DFT results

harmonic transition-state theory on RPBE//rev-vdW-DF2 run on H2O* + Cl* → HCl* + OH* step on the (110) surface of Mo (remark: the saddle is mainly another motion than the bond's breaking) finished: log10(k_f/s⁻¹) at 200 °C, per site at unit coverages = -0.9, log10(k_f/s⁻¹) at 300 °C, per site at unit coverages = 1.5, log10(k_f/s⁻¹) at 400 °C, per site at unit coverages = 3.1, common logarithm of the rate constant of the back reaction in s⁻¹ per site, at 300 °C and unit coverages = 9.8
harmonic transition-state theory on RPBE//rev-vdW-DF2 run on the reaction Rh(MeCp)* → Rh* + (MeCp)* on Rh(211) finished: log10 k_f(200 °C) in s⁻¹ = 6.0, log10 k_f(300 °C) in s⁻¹ = 7.2, log10 k_f(400 °C) in s⁻¹ = 7.9, common logarithm of the rate constant of the back reaction in s⁻¹ per site, at 300 °C and unit coverages = 8.1
harmonic transition-state theory on r²SCAN+rVV10//rev-vdW-DF2 run on dissociation of Al(CH3CH(CH2)CH3)(CH3)* into Al(CH3)* and CH3CH(CH2)CH3* on Al-terminated Al3Ta(110) (remark: the same calculation in rev-vdW-DF2 missed its lab check on barriers; no saddle was found on the path) finished: log10 k_f(200 °C) in s⁻¹ = 10.3, log10 k_f(300 °C) in s⁻¹ = 11.1, log10 k_f(400 °C) in s⁻¹ = 11.7, common logarithm of the rate constant of the back reaction in s⁻¹ per site, at 300 °C and unit coverages = 13.1
harmonic transition-state theory on RPBE//rev-vdW-DF2 run on CoH(PF3)2* dissociation into CoH(PF3)* and PF3* on the Co/Si-terminated CoSi(100) surface finished: log10 k_f(200 °C) in s⁻¹ = 5.5, log10 k_f(300 °C) in s⁻¹ = 6.8, log10 k_f(400 °C) in s⁻¹ = 7.7, common logarithm of the rate constant of the back reaction in s⁻¹ per site, at 300 °C and unit coverages = 2.2